Calculated properties

Within r2SCAN+rVV10, the reaction N-Si(SiCl3)Cl2* + N2H4 → N-Si(SiCl3)Cl(NHNH2)* + HCl (co-reactant's ligand exchange; following N-H* + Si2Cl6 → N-Si(SiCl3)Cl2* + HCl; the grafted Si is bonded to one NH of the surface; SiCl3 = trichlorosilyl) on β-Si3N4(0001) with 6.0 surface NH2 and 6.0 surface NH species per square nanometre (cell cross-section 1.50 nm² parallel to the surface) (remark: this method missed its lab check on barriers; a higher saddle may lie on the way) is found to have an E_a from the adsorbed state of 0.92 eV, a ΔE‡ measured from the infinitely separated reactants of 0.10 eV, a reverse activation energy from the adsorbed products of 0.80 eV and an overall barrier height, largest energy difference between any state and a later, higher one, counting desorption of 1.17 eV.
A Ga atom (bonded to 5 O; 3.89 Å from the defect) at an O vacancy (charge 0; the missing O was bonded to 2 In and 1 Zn; nearest metals In at 1.9 Å, Zn at 2.3 Å, Zn at 2.6 Å, In at 2.7 Å and Zn at 3.2 Å) in amorphous In-Ga-Zn-O (In:Ga:Zn = 2:1:2) was studied in HSE06 on r2SCAN geometries (remark: such values missed their lab check; a learned potential made the glass; it may ionize in a larger cell), where its C_Q(⁷¹Ga) equals -19.0 MHz.